orthorhombic CaHg2Cd2S5 in Imm2 was studied in r2SCAN-L, where its mean electron effective mass equals 0.16 electron masses.
Al2Ga2GeSb2Te in C2 was studied in r2SCAN+D3(BJ), where its mean electron effective mass equals 0.17 electron masses.
orthorhombic TiSi2C3 in Pmm2 was studied in r2SCAN meta-GGA (remark: doubtful: two programs disagree under PBEsol), where its mean electron effective mass equals 0.53 electron masses.
orthorhombic LuNbO4 in Cmcm was studied in optB86b-vdW, where its mean electron effective mass equals 0.92 electron masses.
tetragonal Pb4SSe2Te in P-4m2 was studied in GAM (remark: doubtful), where its mean electron effective mass equals 0.52 electron masses.
Within DFT (PBEsol), trigonal InGa4AlN6 in P3m1 is found to have a mean electron effective mass of 0.16 electron masses.
Within rev-vdW-DF2, tetragonal SrAl2S4 in I422 (remark: doubtful) is found to have a mean electron effective mass of 0.31 electron masses.
Within r2SCAN+rVV10, ZnNi2V2O8 in Cmce (remark: doubtful) is found to have a mean electron effective mass of 4.91 electron masses.